Computed values

crystal	space group	theory	mean atomic volume [Å³ per atom]
Ca2CoOsO6	I4/m	GGA-PBEsol	11.1